Formula & Case & Method & Remark & Result \\
\hline
a shorted capacitor of wurtzite Al0.67Sc0.33N (0001) on Pt(111) and under Ti(0001) & 8 cation planes thick, ordered alloy with zigzag chains of the rarer cation, fcc Pt and hcp Ti strained to fit the film, single domain, at the top electrode & r2SCAN+rVV10 & this method missed its lab check; an electrode reconstructed; an interface reacted; includes any change in the interface's bonding & change in the electron barrier on polarization switching (pointing away from the electrode minus toward it) 0.21 eV; effective screening length 0.009 Å \\
shorted thin-film capacitor of wurtzite-structured Al$_{0.67}$Sc$_{0.33}$N(0001) with Ti-terminated TiN(111) as top and bottom electrodes & 8 cation planes thick, ordered alloy with zigzag chains of the rarer cation, rock-salt TiN strained to fit the film, single domain, with Ga in place of all the outermost cations at its top interface, at the bottom electrode & LDA on r2SCAN+rVV10 geometries & the same calculation in r2SCAN+rVV10 missed its lab check; the electrode is strained by up to 5.6%; an interface reacted; carriers spilled into the film in r2SCAN+rVV10, so barriers and fields reflect a pinned band edge, not the interface; includes any change in the interface's bonding & change in the electron barrier on polarization switching (pointing away from the electrode minus toward it) -1.25 eV \\